Calculated properties

Within r2SCAN, an In atom (bonded to 6 O at 2.05 to 2.32 Å) in amorphous InGaZnO4 (cooled at 270 K/ps) (defect-free, quenched sample 6) (remark: such values missed their lab check, which had only other elements; a learned potential made the glass) is found to have a C_Q(¹¹⁵In) of 180 MHz and an electric field gradient asymmetry parameter of 0.83.